{"formula": "In on top of In2AsP (110)", "xc": "r2SCAN", "specific interface energy γi [J/m2]": 0.403}
{"formula": "K2Pt (111)/CdZnTe2 (100) [zincblende (110)] junction, lattice match 2", "xc": "r2SCAN+rVV10 with HSE06 band edges", "valence-band offset (K2Pt minus CdZnTe2) [eV]": 0.920, "conduction-band offset (K2Pt minus CdZnTe2) [eV]": 1.22}
{"formula": "Ga0.375In0.625As/In0.375Al0.5Ga0.125As heterojunction (substrate: InP(110))", "xc": "HSE06 with spin–orbit coupling", "conduction-band offset (In0.375Al0.5Ga0.125As minus Ga0.375In0.625As) [eV]": 0.504, "valence-band offset (Ga0.375In0.625As minus In0.375Al0.5Ga0.125As) [eV]": 0.273, "computed band gap of Ga0.375In0.625As [eV]": 0.553, "computed band gap of In0.375Al0.5Ga0.125As [eV]": 1.33}
{"formula": "Fm-3m Au(111) on I4/mcm CsN3(100)", "xc": "r2SCAN+rVV10 with HSE06 band edges", "remark": "this method failed a lab check: a barrier's change between two metals on one substrate", "barrier height ΦBn [eV]": 3.42, "barrier height ΦBp [eV]": 1.99}